Computed values

O-covered GaAs(110) at a coverage of 26.6 O atoms/nm², starting from the clean surface, removal of one surface atom as Ga(g), 1.35 nm² supercell | r²SCAN+rVV10 (remark: not checked against measurements; a rebuilt layer, which a real surface needn't reach; an upper bound) | removal energy at the easiest site found, with any ligands taken from the surface 6.98 eV
4H-SiC(000-1) with a full H monolayer on the surface C atoms, after 12.2 nm⁻² of the H have been replaced by I, removal of one surface atom as CI4(g), 0.98 nm² supercell | RPBE//r²SCAN+rVV10 (remark: not checked against measurements; a rebuilt layer, which a real surface needn't reach; an upper bound; on the hexagonally stacked one of this polytype's two terraces) | removal energy at the easiest site found, with any ligands taken from the surface 4.16 eV